Simulation summary

| Formula | Symmetry | Case | Method | net magnetic moment μ [μB per atom] |
|---|---|---|---|---|
| MnO₂ | - | (001) film, ca. 10 Å thick, outermost oxygen exchanged for selenium | r2SCAN | 1.1 |
| FeCuAl | P4/nmm | (100) surface, 7.3 Å film | r2SCAN | 0.9 |